First-principles data

In3TiCl6 (P21/c) | r2SCAN+U+rVV10 | formation energy per atom -1.33 eV per atom
europium indium phosphide (Eu₃InP₃) (Pnma) | r2SCAN+rVV10 | formation energy per atom -1.20 eV per atom
Mg-Pd-In compound Mg₃PdIn (C2/m) | DFT-r2SCAN | formation energy per atom -0.37 eV per atom
Nb-Rh-Zn compound NbRh₅Zn₄ (P4/mmm) | DFT-r2SCAN | formation energy per atom -0.47 eV per atom